Simulation summary

Ca-substituted polar orthorhombic HfO2 with Ca on 3.12% of cation sites and 1.56% of the O sites vacant to compensate it, (111) film, +1% biaxial strain, Hf31CaO63 SQS cell, homogeneous polarization switching with polar and spacer layers interchanged; r²SCAN+rVV10 (remark: this method missed its lab check; another path to the same state is lower; real films switch at far lower fields); homogeneous-switching coercive field from the path's steepest slope, forward: 15.2 MV/cm; intrinsic coercive field for backward switching, from the steepest slope of the energy path: 14.3 MV/cm
Al-substituted polar orthorhombic HfO2 with Al on 6.25% of cation sites and 1.56% of the O sites vacant to compensate it, (111) film, -1% biaxial strain, Hf30Al2O63 SQS cell, homogeneous polarization switching with polar and spacer layers interchanged; r²SCAN+rVV10 (remark: this method missed its lab check; another path to the same state is lower; real films switch at far lower fields); homogeneous-switching coercive field from the path's steepest slope, forward: 10.1 MV/cm; intrinsic coercive field for backward switching, from the steepest slope of the energy path: 8.6 MV/cm
Sc-substituted polar orthorhombic Hf0.5Zr0.5O2 with Sc on 6.25% of cation sites and 1.56% of the O sites vacant to compensate it, (111) film, -3% biaxial strain, Hf15Zr15Sc2O63 SQS cell, homogeneous polarization switching via the tetragonal phase; PBEsol (remark: the same calculation in r2SCAN+rVV10 missed its lab check; probably an upper bound; real films switch at far lower fields); homogeneous-switching coercive field from the path's steepest slope, forward: 7.1 MV/cm; intrinsic coercive field for backward switching, from the steepest slope of the energy path: 7.7 MV/cm
polar orthorhombic (Pca21) ZrO2 with Ca on 3.12% of the cation sites and Ta on 6.25% of the cation sites, stress-free, one quasi-random Zr29Ta2CaO64 cell, uniform polarization reversal with the polar and spacer layers swapping roles; r2SCAN (remark: the same calculation in r2SCAN+rVV10 missed its lab check; another path to the same state is lower; real films switch at far lower fields); homogeneous-switching coercive field from the path's steepest slope, forward: 10.4 MV/cm; intrinsic coercive field for backward switching, from the steepest slope of the energy path: 11.0 MV/cm
polar Pca2₁ phase of ZrO2 with 25 cat.% Sn, unstressed, one Zr24Sn8O64 SQS, uniform polarization inversion, polar → tetragonal → reversed polar; LDA (remark: the same calculation in r2SCAN+rVV10 missed its lab check; real films switch at far lower fields); homogeneous-switching coercive field from the path's steepest slope, forward: 10.3 MV/cm; intrinsic coercive field for backward switching, from the steepest slope of the energy path: 7.3 MV/cm
wurtzite Al0.67Sc0.33N containing 4.17 at.% lutetium relative to total cations, stress-free, single Al30Sc16Lu2N48 special quasirandom structure, collective polarization reversal through the hexagonal-BN-like intermediate; r²SCAN+rVV10 (remark: this method missed its lab check; real films switch at far lower fields); homogeneous-switching coercive field from the path's steepest slope, forward: 11.7 MV/cm; intrinsic coercive field for backward switching, from the steepest slope of the energy path: 12.0 MV/cm
polar orthorhombic (Pca21) Hf0.5Zr0.5O2 with Gd on 6.25% of the cation sites and compensating vacancies on 1.56% of the O sites, (111) film at 0% biaxial strain, one quasi-random Hf15Zr15Gd2O63 cell, uniform polarization reversal with the polar and spacer layers swapping roles; r2SCAN (remark: the same calculation in r2SCAN+rVV10 missed its lab check; real films switch at far lower fields); homogeneous-switching coercive field from the path's steepest slope, forward: 10.8 MV/cm; intrinsic coercive field for backward switching, from the steepest slope of the energy path: 7.6 MV/cm
wurtzite AlN with Zn on 8.33% of the cation sites and Zr on 8.33% of the cation sites, stress-free, one quasi-random Al40Zn4Zr4N48 cell, uniform polarization reversal through the layered hexagonal structure; PBEsol (remark: the same calculation in r2SCAN+rVV10 missed its lab check; real films switch at far lower fields); homogeneous-switching coercive field from the path's steepest slope, forward: 21.0 MV/cm; intrinsic coercive field for backward switching, from the steepest slope of the energy path: 20.9 MV/cm